Computed values

TiSi2 (titanium silicide) (Cmcm, orthorhombic), gallium diffusing by the vacancy mechanism, substituting for Si, with an Si vacancy partner, cell setting a < c < b
functional: RPBE on r²SCAN geometries
remark: the same calculation in r2SCAN missed its lab check
activation energy of diffusion at a fixed vacancy concentration: 0.76 eV

WC (P-6m2), Zn migration by the vacancy mechanism, on W's site, paired with a vacancy of W
functional: DFT (r2SCAN)
remark: this method missed its lab check
activation energy of diffusion at a fixed vacancy concentration: 2.49 eV

VN (P-6m2), Cd migration by the vacancy mechanism, on V's site, paired with a vacancy of V
functional: DFT (r2SCAN)
remark: this method missed its lab check; a structure wasn't relaxed in its final electronic state
activation energy of diffusion at a fixed vacancy concentration: 1.83 eV

MoC (molybdenum carbide) (P-6m2, hexagonal), cadmium diffusing by the vacancy mechanism, Mo-site substitutional–vacancy pair, vacancy also on the Mo site
functional: DFT (r2SCAN)
remark: this method missed its lab check
activation energy of diffusion at a fixed vacancy concentration: 2.75 eV

Ti2AlN (P63/mmc), Be migration by the vacancy mechanism, on Al's site, paired with a vacancy of Al
functional: optB86b-vdW on r²SCAN geometries
remark: the same calculation in r2SCAN missed its lab check
activation energy of diffusion at a fixed vacancy concentration: 0.79 eV

IrAl (Pm-3m), Rh migration by the vacancy mechanism, on Al's site, paired with a vacancy of Al
functional: PBEsol on r²SCAN geometries
remark: the same calculation in r2SCAN missed its lab check; may not be converged with the cell's size; an upper bound
activation energy of diffusion at a fixed vacancy concentration: 2.36 eV

TaN (tantalum nitride) (P-6m2, hexagonal), gallium diffusing by the vacancy mechanism, N-site substitutional–vacancy pair, vacancy also on the N site
functional: optB86b-vdW on r²SCAN geometries
remark: the same calculation in r2SCAN missed its lab check; may not be converged with the cell's size
activation energy of diffusion at a fixed vacancy concentration: 3.04 eV

Ru-Ti compound RuTi (Pm-3m, cubic), hafnium diffusing by the vacancy mechanism, Ti-site substitutional–vacancy pair, vacancy also on the Ti site
functional: RPBE on r²SCAN geometries
remark: the same calculation in r2SCAN missed its lab check
activation energy of diffusion at a fixed vacancy concentration: 2.48 eV